Simulation summary

We ran r²SCANh on vanadium replacing Ti in Rb2Cu2TiS4 (space group P4_2/mcm) (1 in 4) and found that its theoretical energy separation between the highest filled and lowest empty states is 1.286 eV, its net spin magnetization integrated over the cell is 1 Bohr magnetons and its largest local spin magnetic moment μ_spin is 0.983 Bohr magnetons.
We ran DFT-PBEsol on Na3AlAs2 (space group Ibam) and found that its theoretical largest Eg near the Fermi energy is 0.901 eV and its theoretical energy separation between the highest filled and lowest empty states is 0.901 eV.
We ran DFT (r2SCAN) on the (010) face of RbGaP (space group C2/m) (7.9 Å film) and found that its electron affinity χ is 1.6 eV.
We ran DFT (LDA) on the (100) surface of SrPd2GaSn (space group P4/nmm) (6.9 Å film) and found that its E_vac − EF is 3.5 eV.
We ran DFT-PBEsol on In substituting for Sn (site 1 of 2) in LaRh4Sn6 (space group I-42m) (1 in 18) and found that its energy of substitution is -0.1 eV.
We ran r²SCAN-L on Au9Cu8Ag (space group Cm) (far pair) and found that its density of states N(E) averaged over approximately EF ± 0.4 eV is 0.304 states/eV per atom.
When a 2D sheet of IrPt2S6 (space group C2/m) (2 layers) is calculated with rev-vdW-DF2, the E_vac − EF is 5.9 eV.
When Sr2Au (space group Pnnm) is calculated with DFT-PBEsol (remark: without LO-TO splitting), the ω_max(Γ) is 131 cm^-1.